Calculated properties

## hafnium germanate (HfGeO4) (Cmmm), temperature: 300
Boltzmann equation in PET-MAD, on a structure that the potential relaxed and DFT didn't results
κ_C/(κ_P + κ_C) at room temperature (phonon BTE, ML potential): 1.46 %
four-phonon scattering rate normalized to the total rate for heat-carrying phonons at room temperature (BTE with MLP force constants): 3.8 %
thermal-conductivity-weighted median phonon mean free path at room temperature from the BTE with a machine-learning interatomic potential: 56.4 nm
κ_ph(300 K) along a from Boltzmann transport with a machine-learned force field: 17.13 W/(m K)
κ_L along b at room temperature (BTE, MLIP): 23.36 W/(m K)
c-axis lattice thermal conductivity at room temperature from the Boltzmann transport equation with a machine-learned potential: 26.23 W/(m K)

## KAcS2 (Fd-3m), (100)-oriented surface
r2SCAN+rVV10 results
surface energy γ: 0.5 J/m2

## Nb4CN2 (I4/mmm), spin-orbit: if heavy
linear response in r2SCAN results
λ_ep: 0.92

## SrPt4P6 (C2/c), (110)-oriented surface
r²SCAN results
remark: may be polar
surface energy γ: 1.4 J/m2